AgLiSO$_4$ in I$\bar{4}$ by MACE-MPA-0 (machine-learned potential) -> B$_0$ 40 GPa